Calculated properties

We ran PET-OMat-S (machine-learned potential) on Ga3PAs2 [C2/c] (remark: doubtful) and found that its energy relative to the C2/m order with 56% unlike pairs is 0.600 meV/atom.